We ran HSE on ScAsS3 (space group #62) and found that its formation energy is -1.10 eV per atom.

When Th3Zr3CN5 (space group #8) is calculated with r²SCAN, the formation energy is -1.61 eV per atom.

We ran rev-vdW-DF2 on AlSbO3 (space group #148) and found that its formation energy is -2.31 eV per atom.

When Ti2VSnC2Sb (space group #156) is calculated with r²SCAN, the formation energy is -0.55 eV per atom.